Simulation summary

formula  symmetry  method  bulk modulus [GPa]
Ni3Pt  P63/mmc  r²SCAN  203
Cd2SnPbPAs3  P1  SevenNet-0 (machine-learned potential)  44